Relaxed structures from a DFT study of Tl on Si's site at the 90° Shockley partial in Si (Fd-3m)

They can include metastable forms and reference structures, such as a clean host or a free molecule. Learned potentials proposed many of the starting structures, and made any amorphous part.

The defect in the dipole's cell (Si575Tl, charge +1), relaxed in r2SCAN:
576
Lattice="18.8433 -18.9121 -0.0004 21.0148 18.9121 -0.0003 0 0 15.3992" pbc="T T T"
Si 16.452 -12.983 0.046
Si 23.08 -12.993 0.046
Si 18.67 -12.199 0.04
Si 25.254 -12.163 0.039
Si 11.935 -9.828 0.03
Si 18.64 -9.838 -0.001
Si 14.175 -9.036 -0.001
Si 9.706 -5.779 0.047
Si 30.754 3.436 0.042
Si 30.73 5.84 0.036
Si 32.96 6.69 0.044
Si 26.254 9.074 0.001
Si 28.494 9.871 0.031
Si 15.166 12.161 0.032
Si 21.751 12.215 0.037
Si 17.338 12.996 0.037
Si 23.965 13.005 0.047
Si 21.001 -16.149 0.1
Si 16.547 -15.343 0.087
Si 7.474 -6.644 0.051
Si 9.696 -3.365 0.068
Si 31.79 -2.912 0.08
Si 5.062 -2.744 0.108
Si 35.346 2.768 0.098
Si 8.645 2.894 0.13
Si 4.336 3.567 0.102
Si 17.236 15.347 0.087
Si 23.864 15.364 0.089
Si 19.411 16.163 0.094
Si 37.928 -0.394 0.181
Si 2.471 0.406 0.19
Si 35.661 0.409 0.23
Si 31.433 -0.615 0.296
Si 4.73 -0.39 0.26
Si 9.088 0.616 0.535
Si 11.36 0.625 1.424
Tl 29.001 -0.6 1.655
Si 15.752 -0.396 1.692
Si 24.721 0.413 1.707
Si 26.427 -3.631 1.841
Si 13.152 -3.469 1.825
Si 19.911 -3.541 1.831
Si 15.455 -2.74 1.821
Si 22.152 -2.734 1.825
Si 22.444 -0.387 1.757
Si 18.016 0.395 1.756
Si 18.29 2.744 1.817
Si 24.985 2.761 1.826
Si 11.776 2.906 1.786
Si 27.278 3.503 1.829
Si 13.992 3.588 1.804
Si 20.526 3.552 1.831
Si 14.055 5.925 1.844
Si 21.939 -9.855 1.921
Si 15.293 -9.833 1.929
Si 28.518 -9.807 1.869
Si 17.527 -9.053 1.919
Si 24.134 -9.058 1.914
Si 30.733 -6.807 1.862
Si 17.563 -6.69 1.878
Si 24.151 -6.72 1.878
Si 26.353 -5.961 1.861
Si 19.798 -5.9 1.871
Si 13.088 -5.848 1.88
Si 28.673 -3.119 1.86
Si 20.633 5.912 1.869
Si 27.341 5.884 1.879
Si 16.259 6.698 1.866
Si 22.864 6.707 1.879
Si 9.684 6.789 1.863
Si 16.281 9.042 1.905
Si 22.897 9.07 1.918
Si 11.904 9.791 1.866
Si 18.475 9.852 1.916
Si 25.127 9.86 1.93
Si 17.685 -16.14 2.019
Si 19.884 -15.35 2.016
Si 13.083 -13.007 1.978
Si 19.779 -12.996 1.971
Si 15.313 -12.205 1.965
Si 21.977 -12.206 1.965
Si 10.816 -9.013 1.958
Si 10.829 -6.61 1.96
Si 32.905 -5.988 1.958
Si 6.316 -5.878 1.981
Si 32.842 -3.653 2.026
Si 6.242 -3.507 2.019
Si 34.974 -2.768 2.017
Si 8.464 -2.645 2.029
Si 31.924 2.682 2.015
Si 5.434 2.768 2.037
Si 34.161 3.53 2.011
Si 7.564 3.655 2.042
Si 7.505 5.986 1.97
Si 29.599 6.647 1.956
Si 29.61 9.05 1.958
Si 18.438 12.206 1.957
Si 25.104 12.229 1.966
Si 20.634 13.004 1.967
Si 20.527 15.36 2.011
Si 22.724 16.156 2.021
Si 1.397 -0.398 2.106
Si 34.547 -0.434 2.142
Si 38.999 0.413 2.098
Si 5.8 0.422 2.209
Si 32.2 0.321 2.308
Si 8.082 -0.31 2.394
Si 12.378 -0.304 3.419
Si 14.674 0.403 3.592
Si 25.419 -2.747 3.746
Si 12.028 -2.644 3.742
Si 19.095 -0.399 3.685
Si 25.646 -0.387 3.688
Si 21.354 0.411 3.69
Si 27.846 0.458 3.672
Si 15.001 2.745 3.721
Si 17.223 3.537 3.746
Si 10.773 3.752 3.737
Si 18.635 -9.843 3.849
Si 25.221 -9.838 3.844
Si 20.85 -9.053 3.841
Si 27.419 -9.07 3.8
Si 14.169 -9.042 3.849
Si 27.422 -6.754 3.788
Si 14.2 -6.662 3.809
Si 20.881 -6.694 3.803
Si 29.658 -6.136 3.813
Si 16.456 -5.9 3.797
Si 23.095 -5.894 3.795
Si 29.676 -3.851 3.81
Si 16.559 -3.538 3.751
Si 23.199 -3.536 3.761
Si 18.822 -2.75 3.751
Si 28.356 2.748 3.803
Si 21.614 2.763 3.751
Si 23.874 3.557 3.757
Si 17.326 5.893 3.786
Si 23.972 5.92 3.799
Si 10.779 6.056 3.776
Si 13 6.728 3.774
Si 19.539 6.699 3.797
Si 26.224 6.693 3.812
Si 13.003 9.046 3.795
Si 19.571 9.058 3.836
Si 26.254 9.072 3.849
Si 15.196 9.829 3.833
Si 21.784 9.855 3.847
Si 21 -16.151 3.949
Si 16.542 -15.348 3.934
Si 16.448 -12.987 3.895
Si 23.078 -12.997 3.896
Si 18.665 -12.203 3.889
Si 25.252 -12.169 3.89
Si 11.929 -9.837 3.882
Si 7.474 -6.644 3.901
Si 9.706 -5.779 3.897
Si 9.696 -3.365 3.918
Si 35.34 2.763 3.943
Si 30.71 3.399 3.923
Si 30.711 5.815 3.897
Si 32.945 6.676 3.899
Si 28.493 9.87 3.882
Si 15.164 12.165 3.878
Si 21.751 12.215 3.886
Si 17.335 13 3.885
Si 23.965 13.005 3.896
Si 17.232 15.352 3.939
Si 23.865 15.364 3.938
Si 19.408 16.163 3.939
Si 31.768 -2.902 3.975
Si 5.062 -2.744 3.956
Si 37.902 -0.397 4.008
Si 2.471 0.404 4.036
Si 8.646 2.893 3.979
Si 4.334 3.565 3.951
Si 4.73 -0.39 4.108
Si 35.621 0.399 4.058
Si 31.274 -0.626 4.35
Si 9.091 0.616 4.385
Si 29.03 -0.626 5.316
Si 11.363 0.625 5.275
Si 15.752 -0.397 5.542
Si 28.631 -2.916 5.649
Si 22.37 -0.384 5.642
Si 18.016 0.394 5.606
Si 24.603 0.426 5.615
Si 11.777 2.905 5.636
Si 28.52 -9.813 5.722
Si 30.753 -6.84 5.741
Si 17.558 -6.691 5.729
Si 24.16 -6.703 5.724
Si 19.79 -5.902 5.723
Si 26.366 -5.941 5.704
Si 13.088 -5.849 5.729
Si 26.421 -3.603 5.674
Si 13.153 -3.47 5.674
Si 19.898 -3.544 5.685
Si 15.455 -2.741 5.67
Si 22.131 -2.738 5.681
Si 18.29 2.743 5.667
Si 24.956 2.77 5.691
Si 13.993 3.588 5.655
Si 20.525 3.552 5.681
Si 27.242 3.552 5.72
Si 14.055 5.925 5.695
Si 20.632 5.911 5.718
Si 16.26 6.698 5.715
Si 22.863 6.707 5.729
Si 9.685 6.785 5.714
Si 11.912 9.766 5.733
Si 13.087 -13.008 5.827
Si 19.78 -12.994 5.82
Si 15.315 -12.205 5.815
Si 21.979 -12.202 5.814
Si 15.292 -9.834 5.779
Si 21.943 -9.849 5.771
Si 17.525 -9.054 5.769
Si 10.814 -9.013 5.808
Si 24.139 -9.046 5.762
Si 10.828 -6.61 5.81
Si 32.917 -5.994 5.813
Si 6.316 -5.878 5.831
Si 27.323 5.915 5.755
Si 7.505 5.984 5.821
Si 29.591 6.649 5.813
Si 16.281 9.042 5.753
Si 22.897 9.07 5.767
Si 29.609 9.051 5.809
Si 18.476 9.852 5.764
Si 25.127 9.859 5.779
Si 18.438 12.206 5.805
Si 25.103 12.228 5.815
Si 20.634 13.005 5.814
Si 17.683 -16.14 5.864
Si 19.883 -15.35 5.864
Si 32.862 -3.66 5.88
Si 6.242 -3.507 5.868
Si 34.985 -2.761 5.876
Si 8.465 -2.645 5.879
Si 1.388 -0.399 5.945
Si 38.985 0.41 5.931
Si 31.951 2.668 5.869
Si 5.434 2.767 5.886
Si 34.173 3.531 5.86
Si 7.565 3.654 5.892
Si 20.527 15.361 5.858
Si 22.723 16.156 5.867
Si 34.597 -0.416 6.028
Si 5.801 0.422 6.056
Si 8.082 -0.31 6.242
Si 32.317 0.323 6.191
Si 12.382 -0.305 7.271
Si 28.035 0.318 7.296
Si 14.68 0.401 7.446
Si 25.743 -0.396 7.468
Si 27.422 -9.06 7.647
Si 27.425 -6.741 7.631
Si 29.643 -6.066 7.628
Si 16.454 -5.901 7.649
Si 23.098 -5.89 7.644
Si 29.65 -3.759 7.594
Si 16.553 -3.539 7.604
Si 23.2 -3.534 7.607
Si 18.814 -2.751 7.607
Si 25.42 -2.741 7.586
Si 12.029 -2.644 7.592
Si 19.07 -0.399 7.552
Si 21.313 0.416 7.567
Si 15.003 2.743 7.571
Si 28.393 2.667 7.595
Si 21.602 2.766 7.61
Si 17.224 3.535 7.596
Si 23.858 3.565 7.618
Si 10.773 3.75 7.587
Si 17.327 5.891 7.635
Si 10.78 6.053 7.627
Si 13.003 6.718 7.63
Si 19.54 6.698 7.648
Si 16.454 -12.984 7.744
Si 23.079 -12.994 7.745
Si 18.669 -12.199 7.739
Si 25.253 -12.164 7.739
Si 11.929 -9.839 7.731
Si 18.637 -9.84 7.698
Si 25.224 -9.831 7.691
Si 14.169 -9.042 7.699
Si 20.852 -9.05 7.69
Si 14.199 -6.662 7.659
Si 20.884 -6.691 7.652
Si 9.706 -5.778 7.747
Si 30.716 5.81 7.743
Si 23.965 5.927 7.656
Si 26.212 6.714 7.676
Si 32.948 6.675 7.747
Si 13.01 9.033 7.656
Si 19.571 9.057 7.685
Si 26.248 9.087 7.708
Si 15.201 9.824 7.685
Si 21.784 9.854 7.697
Si 28.492 9.874 7.733
Si 15.174 12.157 7.728
Si 21.751 12.214 7.734
Si 17.343 12.997 7.737
Si 23.964 13.007 7.744
Si 21 -16.15 7.796
Si 16.552 -15.343 7.784
Si 7.474 -6.642 7.751
Si 9.696 -3.364 7.768
Si 31.776 -2.894 7.81
Si 5.062 -2.743 7.805
Si 35.355 2.765 7.793
Si 8.645 2.892 7.83
Si 30.723 3.393 7.759
Si 4.335 3.567 7.8
Si 17.246 15.35 7.788
Si 23.864 15.365 7.786
Si 19.418 16.163 7.792
Si 37.937 -0.392 7.871
Si 2.468 0.405 7.877
Si 35.682 0.408 7.919
Si 4.728 -0.39 7.953
Si 31.327 -0.614 8.189
Si 9.089 0.615 8.235
Si 29.071 -0.621 9.12
Si 11.361 0.623 9.125
Si 15.751 -0.397 9.403
Si 24.678 0.413 9.416
Si 26.437 -3.59 9.513
Si 13.152 -3.47 9.527
Si 19.904 -3.541 9.534
Si 28.651 -2.902 9.494
Si 15.455 -2.741 9.525
Si 22.139 -2.734 9.528
Si 22.419 -0.385 9.469
Si 18.013 0.395 9.475
Si 18.286 2.744 9.523
Si 24.975 2.759 9.528
Si 11.776 2.903 9.486
Si 27.272 3.501 9.525
Si 13.994 3.581 9.506
Si 20.52 3.553 9.54
Si 14.059 5.916 9.547
Si 15.296 -9.831 9.628
Si 21.947 -9.844 9.62
Si 28.52 -9.807 9.568
Si 17.528 -9.051 9.618
Si 24.143 -9.041 9.611
Si 30.739 -6.797 9.562
Si 17.562 -6.689 9.578
Si 24.166 -6.697 9.572
Si 19.795 -5.899 9.572
Si 26.371 -5.929 9.55
Si 13.087 -5.849 9.58
Si 20.629 5.912 9.573
Si 27.337 5.882 9.58
Si 16.261 6.694 9.566
Si 22.859 6.709 9.585
Si 9.685 6.789 9.562
Si 16.285 9.037 9.603
Si 22.895 9.073 9.621
Si 11.904 9.798 9.568
Si 18.479 9.849 9.615
Si 25.121 9.87 9.633
Si 17.693 -16.136 9.715
Si 19.89 -15.345 9.714
Si 13.093 -13.004 9.675
Si 19.785 -12.99 9.669
Si 15.32 -12.201 9.664
Si 21.983 -12.198 9.664
Si 10.815 -9.013 9.657
Si 10.828 -6.61 9.66
Si 32.919 -5.994 9.655
Si 6.315 -5.875 9.681
Si 32.867 -3.663 9.713
Si 6.24 -3.505 9.718
Si 34.991 -2.761 9.718
Si 8.464 -2.644 9.729
Si 31.962 2.672 9.71
Si 5.432 2.768 9.736
Si 34.182 3.536 9.706
Si 7.563 3.656 9.741
Si 7.505 5.987 9.67
Si 29.595 6.646 9.654
Si 29.609 9.05 9.656
Si 18.444 12.203 9.655
Si 25.1 12.237 9.668
Si 20.638 13.004 9.666
Si 20.533 15.359 9.709
Si 22.729 16.156 9.719
Si 1.408 -0.397 9.8
Si 39.019 0.416 9.785
Si 34.63 -0.411 9.866
Si 5.795 0.422 9.906
Si 32.357 0.331 10.027
Si 8.078 -0.309 10.092
Si 12.375 -0.305 11.122
Si 28.061 0.334 11.085
Si 25.777 -0.395 11.305
Si 14.67 0.401 11.299
Si 29.658 -3.752 11.444
Si 25.434 -2.738 11.429
Si 12.027 -2.645 11.443
Si 19.109 -0.4 11.404
Si 21.377 0.409 11.414
Si 15 2.742 11.425
Si 28.405 2.676 11.435
Si 10.772 3.751 11.436
Si 18.641 -9.836 11.548
Si 25.226 -9.828 11.54
Si 27.424 -9.057 11.495
Si 14.172 -9.039 11.548
Si 20.856 -9.046 11.54
Si 14.202 -6.659 11.509
Si 20.889 -6.688 11.501
Si 27.428 -6.736 11.477
Si 29.647 -6.06 11.476
Si 16.458 -5.898 11.498
Si 23.105 -5.886 11.492
Si 16.561 -3.536 11.456
Si 23.211 -3.528 11.453
Si 18.826 -2.749 11.458
Si 21.617 2.762 11.458
Si 17.221 3.537 11.45
Si 23.876 3.551 11.462
Si 17.325 5.893 11.489
Si 23.973 5.918 11.503
Si 10.779 6.055 11.475
Si 13 6.725 11.471
Si 19.537 6.701 11.501
Si 26.22 6.7 11.503
Si 13.005 9.043 11.489
Si 19.57 9.059 11.538
Si 26.252 9.079 11.548
Si 15.2 9.822 11.531
Si 21.783 9.857 11.55
Si 21.001 -16.149 11.649
Si 16.559 -15.339 11.632
Si 16.459 -12.979 11.593
Si 23.08 -12.992 11.595
Si 18.674 -12.196 11.588
Si 25.254 -12.162 11.589
Si 11.932 -9.834 11.58
Si 7.473 -6.642 11.6
Si 9.705 -5.778 11.596
Si 9.694 -3.364 11.618
Si 31.793 -2.903 11.646
Si 35.365 2.771 11.639
Si 30.732 3.403 11.597
Si 30.721 5.818 11.588
Si 32.953 6.68 11.594
Si 28.493 9.874 11.579
Si 15.174 12.154 11.571
Si 21.751 12.217 11.588
Si 17.344 12.994 11.584
Si 23.964 13.009 11.599
Si 17.246 15.346 11.63
Si 23.865 15.367 11.64
Si 19.42 16.162 11.64
Si 5.062 -2.743 11.657
Si 37.96 -0.391 11.715
Si 2.47 0.406 11.738
Si 8.644 2.894 11.679
Si 4.335 3.568 11.652
Si 4.729 -0.389 11.809
Si 35.715 0.415 11.753
Si 31.374 -0.616 12.002
Si 9.085 0.616 12.084
Si 29.12 -0.62 12.894
Si 11.357 0.625 12.975
Si 15.753 -0.398 13.245
Si 28.659 -2.89 13.346
Si 22.474 -0.389 13.339
Si 18.018 0.395 13.311
Si 24.767 0.408 13.286
Si 11.774 2.905 13.336
Si 28.519 -9.807 13.417
Si 30.743 -6.817 13.401
Si 17.566 -6.685 13.428
Si 24.17 -6.694 13.421
Si 19.801 -5.897 13.422
Si 26.377 -5.93 13.398
Si 13.089 -5.847 13.429
Si 26.447 -3.589 13.356
Si 13.153 -3.469 13.375
Si 19.917 -3.538 13.387
Si 15.456 -2.741 13.373
Si 22.16 -2.735 13.382
Si 18.291 2.744 13.37
Si 24.991 2.763 13.383
Si 27.274 3.53 13.357
Si 13.99 3.589 13.355
Si 20.526 3.552 13.384
Si 14.054 5.926 13.394
Si 20.632 5.912 13.42
Si 27.338 5.906 13.422
Si 16.258 6.699 13.417
Si 22.863 6.707 13.43
Si 9.684 6.789 13.412
Si 11.907 9.783 13.411
Si 13.099 -12.994 13.523
Si 19.784 -12.991 13.52
Si 15.325 -12.195 13.513
Si 21.982 -12.198 13.514
Si 15.299 -9.826 13.478
Si 21.948 -9.844 13.47
Si 10.817 -9.01 13.506
Si 17.531 -9.048 13.468
Si 24.145 -9.04 13.461
Si 10.829 -6.608 13.509
Si 32.92 -6.008 13.501
Si 6.316 -5.878 13.531
Si 31.976 2.701 13.548
Si 7.505 5.986 13.519
Si 29.6 6.656 13.5
Si 16.281 9.043 13.455
Si 22.897 9.07 13.468
Si 29.611 9.056 13.504
Si 18.475 9.852 13.466
Si 25.127 9.859 13.48
Si 18.439 12.206 13.507
Si 25.103 12.229 13.517
Si 20.635 13.006 13.518
Si 17.687 -16.137 13.569
Si 19.886 -15.346 13.567
Si 32.869 -3.68 13.553
Si 6.241 -3.507 13.569
Si 34.993 -2.771 13.563
Si 8.464 -2.645 13.579
Si 39.002 0.414 13.649
Si 5.433 2.768 13.587
Si 34.195 3.549 13.552
Si 7.564 3.656 13.592
Si 20.528 15.361 13.562
Si 22.724 16.158 13.572
Si 1.399 -0.396 13.658
Si 34.676 -0.418 13.69
Si 5.798 0.422 13.759
Si 32.424 0.368 13.814
Si 8.079 -0.31 13.944
Si 28.213 0.457 14.801
Si 12.377 -0.304 14.969
Si 14.673 0.403 15.143
Si 19.099 -0.399 15.24
Si 25.895 -0.409 15.202
Si 21.36 0.411 15.245
Si 27.423 -9.055 15.345
Si 27.426 -6.734 15.331
Si 29.654 -6.078 15.311
Si 16.459 -5.897 15.347
Si 23.112 -5.887 15.345
Si 29.66 -3.777 15.285
Si 16.56 -3.536 15.303
Si 23.233 -3.525 15.311
Si 18.824 -2.749 15.304
Si 25.475 -2.75 15.292
Si 12.027 -2.644 15.292
Si 15 2.745 15.271
Si 21.618 2.763 15.303
Si 28.435 2.757 15.27
Si 17.222 3.538 15.296
Si 23.877 3.557 15.308
Si 10.772 3.752 15.286
Si 17.325 5.894 15.336
Si 23.973 5.921 15.35
Si 10.778 6.056 15.325
Si 12.999 6.728 15.323
Si 19.539 6.7 15.348
Si 13.002 9.046 15.342
Si 25.225 -9.829 15.39
Si 20.856 -9.047 15.39
Si 14.203 -6.657 15.359
Si 20.893 -6.686 15.351
Si 26.224 6.694 15.36
Si 19.57 9.059 15.386
Si 15.196 9.827 15.385
Si 21.784 9.855 15.397
